Simulation summary

With r2SCAN on HSE06 geometries, we obtain for S on C's site next to vanadium (V, which isn't a vacancy) on Si's site in 4H-SiC in P63mc (4H polytype, charge +2, spin 1/2, on the quasi-cubic site of C and the quasi-cubic site of Si, about Cs symmetry, nucleus: S with 3 Si at 2.19 to 2.20 Å and 1 V at 2.38 Å, part of the defect, 2.38 Å from the atom with the most spin) (remark: the isotropic part lacks core polarization) a ³³S hfcc a_iso of -7.49 MHz and a uniaxial hyperfine constant (A∥ − a)/2 of sulfur-33 of -0.36 MHz.
With PBEsol on HSE06 geometries, we obtain for S on C's site in C in Fd-3m (charge -1, spin 1/2, about C2v symmetry, nucleus: S with 4 C at 1.71 to 1.80 Å, part of the defect and with the most spin) (remark: probably depends on the cell's size; the isotropic part lacks core polarization) a ³³S hfcc a_iso of 14.0 MHz and a uniaxial hyperfine constant (A∥ − a)/2 of sulfur-33 of 19.6 MHz.